Task: estimate the DFT-r2SCAN result for an O atom (bonded to 2 In and 2 Zn; 3.94 Å from the defect) at an O vacancy holding one H (charge -1; as H on metal; the missing O was bonded to 2 In and 2 Zn; nearest metals Zn at 2.1 Å, In at 2.2 Å, In at 2.3 Å, Zn at 2.3 Å and Ga at 3.4 Å) in amorphous InGaZnO4 of low density (5.24 g/cm³) (remark: not checked against measurements; a learned potential made the glass; it may ionize in a larger cell; metals trap two of the electrons, and in HSE06 such forms are almost never as stable as charge +1; without the cell's charged background, about 0.2 eV higher per unit of positive charge; with the core hole its sign may differ).
Answer: initial-state O 1s core-level shift (CLS) from the mean O binding energy in the defect-free film 0.37 eV and change in the atom's initial-state O 1s binding energy on introducing the defect -0.11 eV